Simulation summary

[GW (G₀W₀@PBEsol)] Sn2Pb2S2TeSe in Pm: computed smallest direct gap = 1.264 eV
[SevenNet-l3i5 (machine-learned potential)] InB3N4 in Cm: formation energy = -0.58 eV/atom